Calculated properties

Calculations on TaMoCo5Pt in Amm2 with BEEF-vdW yield a density of states N(E) averaged over approximately EF ± 0.4 eV of 0.874 states/eV per atom, a spin polarization P close to the Fermi level of -12.30 % and a maximum site-projected spin moment of 0.611 μ_B. With PBEsol, we obtain for Sr2Pt3Zn6 in P-62m, #189 a density of states N(E) averaged over approximately EF ± 0.4 eV of 0.378 states/eV per atom, a Hill-averaged shear modulus GH of 24.62 GPa, a Young's modulus E in the Hill approximation of 66.28 GPa, an elastic stiffness coefficient c11 of 116.7 GPa, an elastic stiffness coefficient c12 of 62.18 GPa and an elastic stiffness coefficient c13 of 52.91 GPa. Calculations on a neutral yttrium vacancy defect (Vac_Y) (next to 1 Ge, 2 S and 3 Se) in Y6Ge2Se3S in P-1, #2 (36-atom supercell) with PBEsol yield a density of states N(E) averaged over approximately EF ± 0.4 eV of 0.249 states/eV per atom. Calculations on Hf substituting for Ta in Ta2Co in I4/mcm (1 in 16) with optB86b-vdW yield a density of states N(E) averaged over approximately EF ± 0.4 eV of 0.941 states/eV per atom. With MGGAC, we obtain for SrRhGeSi2 in I4mm, #107 a density of states N(E) averaged over approximately EF ± 0.4 eV of 0.357 states/eV per atom. With r²SCAN, we obtain for Ga substituting for Al in YZn2Al2 in I4/mmm (1 in 10) a density of states N(E) averaged over approximately EF ± 0.4 eV of 0.255 states/eV per atom. Calculations on SrLaAs2O8 in I-4, #82 with PBEsol yield a density of states N(E) averaged over approximately EF ± 0.4 eV of 0.763 states/eV per atom. With PBEsol, we obtain for a neutral molybdenum vacancy defect (Vac_Mo) (site 3 of 4) in W5Mo7 in P2/m, #10 (24-atom supercell) a density of states N(E) averaged over approximately EF ± 0.4 eV of 0.571 states/eV per atom. With HSE06, we obtain for Ni8AgCu3Sn4 in P4/mmm a density of states N(E) averaged over approximately EF ± 0.4 eV of 0.366 states/eV per atom. Calculations on a chromium-on-iron substitution (Cr_Fe) in FeCo5 in R32, #155 (1 out of 4) with optPBE-vdW (remark: doubtful) yield a density of states N(E) averaged over approximately EF ± 0.4 eV of 1.149 states/eV per atom, a spin polarization P close to the Fermi level of -39.80 %, a cell spin magnetic moment of 34.13 μ_B and a maximum site-projected spin moment of 2.475 μ_B. Calculations on a neutral Ta-on-Mo antisite in Ta4MoCr in P4/mmm (24-atom cell) with HSE06 yield a density of states N(E) averaged over approximately EF ± 0.4 eV of 0.875 states/eV per atom. With optB88-vdW, we obtain for a neutral carbon interstitial defect (C_i) in HfAs in R3m, #160 (28-atom supercell) a density of states N(E) averaged over approximately EF ± 0.4 eV of 0.298 states/eV per atom.